Calculated properties

bare (110)-oriented molybdenum surface, ordered monolayer of the carboxylic acid C5H10O2 (R-COOH → RCOO* + ½ H2, R = butyl), 4.09 × 10¹⁴ molecules/cm², 2 per cell
functional: BEEF-vdW on rev-vdW-DF2 geometries
remark: not checked against measurements
work function of the uncoated surface: 4.79 eV

bare (100)-oriented copper surface, ordered monolayer of the phosphonic acid C8H19O3P (R-PO(OH)2 → RPO3H* + ½ H2, R = octyl), 4.51 × 10¹⁴ molecules/cm², 2 per cell
functional: optB88-vdW on rev-vdW-DF2 geometries
remark: not checked against measurements; noisy by about 0.05 eV
work function of the uncoated surface: 4.83 eV